The (100) surface plane of AuBa in Pnma, #62 (thickness t = 8.3 Å) was studied in optB88-vdW, where its calculated band gap E$_{g}$ equals 0.00 eV.